DFT-r2SCAN predicts that F_O in a-InGaZnO4 (charge -1, as a fluoride ion, with two electrons trapped near it, with F bonded to Zn at 1.96 Å, Ga at 2.06 Å) (remark: a learned potential made the glass; the ion has left its site, so it's more like an interstitial near a neutral vacancy) has a highest defect-mode frequency in the harmonic, fixed-host approximation of 382 cm-1 and an AIM charge q(F) of that atom of -0.81 e.